Crystal  Space group  System  Functional  Remark  Result  observed
ordered SrAuP<sub>0.5</sub>As<sub>0.5</sub>  P-6m2  +2.4% uniaxial strain parallel to [11-20]  DFT (PBEsol)  -  cell volume per atom 23.6 Å³ per atom  -
ordered Zn<sub>0.6</sub>Hg<sub>0.4</sub>S<sub>0.8</sub>Se<sub>0.2</sub>  I-4m2  -  Stillinger-Weber (force field)  -  cell volume per atom 22.3 Å³ per atom  -
hcp nickel  -  +1.5% uniaxial strain parallel to [0001]  PBEsol+SOC  -  average DOS within approximately ±0.2 eV of the Fermi level 1.965 states/eV per atom; largest local spin magnetic moment μ<sub>spin</sub> 0.624 Bohr magnetons; highest atom-resolved orbital moment m<sub>L</sub> in absolute value 0.047 Bohr magnetons  unstrained Ni (fcc, Fm-3m): ordered moment = 0.6 μB (for Ni, 0 K, neutron diffraction)
C<sub>14</sub>H<sub>14</sub>NiO<sub>16</sub>  P-1  -  HSE06 hybrid DFT  doubtful  hole effective mass (harmonic mean over directions) 4.594 m_e  -